Calculated properties

Task: estimate the GAM result for a neutral missing In atom (site 1 of 3) in ordered In0.6Ga0.4N (space group Cm) (30-atom supercell).
Answer: calculated gap between the highest occupied and lowest unoccupied levels 0.000 eV

Task: estimate the HSE06 result for a neutral Se-on-Te antisite (site 2 of 2) in ordered SnSe0.25Te0.75 (space group Cmmm) (32-atom supercell).
Answer: calculated gap between the highest occupied and lowest unoccupied levels 0.000 eV

Task: estimate the PBEsol result for substitutional Re on the Sb site in rhombohedral Sb2Te3 (space group R-3m) (substituted fraction x = 1/14).
Answer: calculated gap between the highest occupied and lowest unoccupied levels 0.000 eV

Q: What does HSE12 give for a neutral Li-on-Ca antisite in LiCa2NSe (space group P4/mmm) (40-atom supercell)?
A: The calculated gap between the highest occupied and lowest unoccupied levels is 0.000 eV.

Q: What does rev-vdW-DF2 give for substitutional C on the Ge site (site 2 of 8) in Ge2Si (space group P1) (substituted fraction x = 1/16)?
A: The calculated gap between the highest occupied and lowest unoccupied levels is 0.000 eV.

Q: What does PBEsol+D3(BJ) give for ordered Hg0.375Zn0.625S0.5Te0.5 (space group Pm)?
A: The calculated gap between the highest occupied and lowest unoccupied levels is 0.000 eV.

Q: What does PBEsol+D3 give for Cd substituting for Hg (site 1 of 2) in Ag3Hg2In3Te8 (space group P-4) (1 in 4)?
A: The calculated gap between the highest occupied and lowest unoccupied levels is 0.071 eV.

Task: estimate the HSE06 result for a neutral missing Se atom (site 2 of 2) in ordered GeS0.125Se0.25Te0.625 (space group P1) (48-atom supercell).
Answer: calculated gap between the highest occupied and lowest unoccupied levels 0.000 eV

Task: estimate the HSE06 result for Fe2P2O7 (space group C2/m).
Answer: calculated gap between the highest occupied and lowest unoccupied levels 3.720 eV and maximum spin magnetic moment on a single atom 3.713 μ_B

Task: estimate the PBEsol result for a neutral missing Se atom (next to 5 Pb and 1 Sn) in Pb5Sn2Se7 (space group P-1) (28-atom supercell).
Answer: calculated gap between the highest occupied and lowest unoccupied levels 0.000 eV

Task: estimate the PBEsol+D3 result for Al substituting for Ga (site 2 of 2) in InGa3As2Sb2 (space group C2) (1 in 12).
Answer: calculated gap between the highest occupied and lowest unoccupied levels 0.071 eV

Q: What does HSE06 give for antiperovskite Sr3SnO?
A: The calculated gap between the highest occupied and lowest unoccupied levels is 0.196 eV and the calculated width of the largest electronic gap close to EF is 0.259 eV.